With DFT (PBEsol), we obtain for Mg2PbSiSb4 (I-4) (+0.8% biaxial strain in the (001) plane) a lowest zone-center optical phonon frequency (negative if imaginary) of 33.68 cm⁻¹.
With HISS, we obtain for YNiB2 (Amm2, #38) (at 6 GPa) a lowest zone-center optical phonon frequency (negative if imaginary) of 153.1 cm⁻¹.